DFT results

mBEEF run on CuGaSiSe4 [I-4], Cd replacing Ga, site fraction 1/5 (remark: doubtful: it includes the strain energy of another functional's geometry) finished: energy of substitution = 0.86 eV
r²SCAN run on Sc12ZrIn3 [P4/mmm], Zn replacing In (site 2 of 2), site fraction 1/6 finished: energy of substitution = 0.99 eV
HSE06 run on InGa5As3Sb3 [P1], Hg replacing Ga (site 4 of 5), site fraction 1/20 (remark: doubtful) finished: energy of substitution = 1.31 eV
r²SCAN run on stannite-type Cu2ZnSiTe4, Ti replacing Zn, site fraction 1/5 finished: energy of substitution = 0.17 eV
PBEsol run on chalcopyrite CuAlS2 [I-42d], Mo substituting for Cu, 1 in 8 finished: energy of substitution = 3.64 eV
PET-OMat-S (machine-learned potential) run on TaFe4Rh [F-43m], Ni substituting for Fe, 1 in 16 finished: energy of substitution = -0.01 eV
r²SCAN run on CdHg2Zn2Te5 [P1], Li replacing Zn (site 2 of 2), site fraction 1/6 finished: energy of substitution = -0.44 eV
r2SCAN+SOC run on Ti3Ta2Al2C3 [R3m], Hg replacing Al (next to 6 Al, 3 Ta and 3 Ti), site fraction 1/8 (remark: doubtful: it includes the strain energy of another functional's geometry) finished: energy of substitution = 0.75 eV
r²SCAN run on Ti2Ir3Rh3 [P-6m2], Ta replacing Ti (site 2 of 2), site fraction 1/6 finished: energy of substitution = 0.12 eV
MS0 run on La3BiO [R-3m], N substituting for O, 1 in 9 (remark: doubtful: it includes the strain energy of another functional's geometry) finished: energy of substitution = 2.66 eV
r²SCAN run on CaMgPt2Al2 [P-3m1], In substituting for Al, 1 in 12 finished: energy of substitution = 0.48 eV
r²SCAN run on Ag8Sn [I4/mmm], Cu replacing Ag (next to 10 Ag and 2 Sn), site fraction 1/24 finished: energy of substitution = 0.37 eV